Computed values

Calculations on CsRbSnF$_{6}$ in P3m1 with PBE0@PBE yield a computed lowest direct bandgap of 8.622 eV.

With DFT (PBE), we obtain for ordered Mg$_{0.5}$Zn$_{0.5}$O in P3m1 ((0001)-plane biaxial strain: +2%, cell clamped out of plane) (remark: without LO-TO splitting) an ω$_{max}$(Γ) of 492 1/cm.

Calculations on alpha-nickel monosulfide (same cell size and shape as NiAs) with r2SCAN+rVV10 yield a total magnetic moment per atom of 0.38 μB per atom.

With SevenNet-l3i5 (machine-learned potential), we obtain for Mg$_{2}$AuAgZn$_{2}$ in P$\bar{6}$m2 a G$_{VRH}$ of 10.35 GPa, a Hill Young's modulus E$_{H}$ of 29.49 GPa, an elastic stiffness coefficient c$_{11}$ of 116.4 GPa, an elastic stiffness coefficient c$_{12}$ of 94.49 GPa, an elastic stiffness coefficient c$_{13}$ of 43.41 GPa and an elastic stiffness coefficient c$_{33}$ of 61.04 GPa.

With HSE06@PBE, we obtain for BiNbBr$_{8}$ in C2/m (ε$_{biax}$ = -0.75% in the (001) plane) a computed lowest direct bandgap of 1.472 eV.

With revPBE, we obtain for BAlAsSb in P3m1 an E$_{form}$ of 0.34 eV per atom.

With HSEsol, we obtain for RbFe$_{2}$Se$_{3}$ in Cmcm (same cell size and shape as CsFe$_{2}$Se$_{3}$) a highest spin magnetic moment among all atomic sites of 3.623 μ_B.

Calculations on orthorhombic perovskite SZO in Pnma (+0.75% [010] uniaxial strain) with rigid-ion Morse (force field) yield an E(ε) − E(0) of 0.664 meV atom⁻¹ and a uniaxial tensile stress (negative in compression) of 2.049 GPa.

Calculations on AlB$_{3}$N$_{4}$ in C2/m (ε$_{biax}$ = +1% in the (001) plane) with PBE0@PBE yield a computed lowest direct bandgap of 4.895 eV.

With DFT-LDA, we obtain for cadmium silicon arsenide (CdSiAs$_{2}$) in P3m1 (under an applied pressure of 1 GPa) a computed band gap of 0.00 eV. When CdSiAs2 (I-42d) at ambient pressure is measured, the band gap is 1.6 eV.

Calculations on W$_{3}$Ag in Cmmm with DFT (PBEsol) yield a V/N of 15.9 Å³ per atom.

Calculations on Hf$_{2}$NbMoC$_{4}$ in R3m with MS2 yield a computed band gap of 0.00 eV.